ordered In0.5Al0.5P0.5As0.5 [#156] by LDA → hole mass (harmonic mean over directions) 0.175 m_e
Ta2Ag2C [#166] by HSE → bulk modulus 150 GPa